Computed values

non-crystalline In-Ga oxide of metal composition In:Ga = 1:5, Ga atom (bonded to 5 O; 2.85 Å from the defect) at an O vacancy holding two H (charge 0; as two H on metals; the missing O was bonded to 3 Ga; nearest metals Ga at 2.0 Å, Ga at 2.0 Å, Ga at 2.5 Å, Ga at 3.2 Å and Ga at 3.6 Å) by HSE06 on r2SCAN geometries (remark: such values missed their lab check; a learned potential made the glass; the sign means little, as η is near 1) => ⁷¹Ga quadrupolar coupling constant C_Q 18.2 MHz